ordered MoS0.75Te1.25 (Cm), neutral point defect Va_Te (site 2 of 5), 24-atom cell, from the pure elements
functional: r2SCAN+rVV10
formation energy: 2.80 eV

BiSbTe2 (P3m1), neutral Sb interstitial, 36-atom cell
functional: PBE+D3(BJ)
largest shift of a host atom: 2.459 Å

ordered Si0.5Ge0.5 (11-20) (R-3m), 4.0 Å film, hydrogen-capped
functional: DFT (LDA)
ionization energy: 5.11 eV

SnSi4C3Ge2 (Cm), point defect Al_Si (site 4 of 4), 1 in 12
functional: PET-OMAD-S (machine-learned potential)
substitution energy: 0.20 eV

Cu2AgTaS2Te2 (P2)
functional: DFT-PBE
hole mass (harmonic mean over directions): 0.575 m_e
energy of mixing from Cu3TaS2Te2 and Ag3TaS2Te2 in the Cmm2 structure: -8.665 meV/atom

sodium zinc antimonide NaZnSb (P4/nmm)
functional: DFT-PBE
remark: doubtful
density of states within about 0.4 eV of the Fermi level: 0.091 states/eV per atom

GeSe, sheet
functional: DFT (LDA)
ionization energy: 4.87 eV

Hf3C2N (I4/mmm)
functional: DFT-PBEsol
density of states within about 0.4 eV of the Fermi level: 0.200 states/eV per atom

Y2GeSiO7 (Cm), neutral point defect Ge_Si, 55-atom cell
functional: r2SCAN+D3(BJ)
computed widest gap near the Fermi level: 5.068 eV
computed gap between filled and empty levels: 5.068 eV

1T-TiS2 (P-3m1), neutral S-on-Ti antisite, 27-atom cell
functional: optB86b-vdW
remark: doubtful
density of states within about 0.4 eV of the Fermi level: 0.178 states/eV per atom

low quartz (SiO2)
functional: DFT-PBEsol
lattice constant a: 4.951 Å
lattice constant c: 5.452 Å
density: 2.587 g/cm³
mean distance to the nearest neighbour: 1.630 Å
shortest distance between two atoms: 1.630 Å
expt.: a = 4.9, c = 5.39 Å (α quartz, 298 K), density = 2.65 g/cm³ (β-quartz (low-temperature, trigonal), 298 K)

V-W-Ti compound V2WTi (Fm-3m), (110) slab, 4.3 Å film
functional: DFT-PBEsol
surface energy: 2.59 J/m²

W3MoS2O6 (Cm)
functional: PBE+D3(BJ)
remark: doubtful
energy of mixing from W3MoS8 and W3MoO8 in the Imm2 structure: 48.65 meV/atom

Ru-Ir compound RuIr (P4/mmm)
functional: PET-OMAD-S (machine-learned potential)
shear modulus (Hill average): 255.0 GPa
Young's modulus (Hill average): 613.8 GPa
energy of mixing from Ir and Ru in the Fm-3m structure: -62.77 meV/atom
Poisson's ratio (Hill average): 0.203
longitudinal speed of sound in a polycrystal: 6.206 km/s
transverse speed of sound in a polycrystal: 3.787 km/s

LiAlSi (P4/nmm), (001) surface, 6.6 Å film
functional: RPBE+D3
density of states within about 0.2 eV of the Fermi level: 0.141 states/eV per atom

MoSeTe (R3m), sheet, 4 layers
functional: PBE+D3(BJ)
cleavage energy: 0.67 J/m²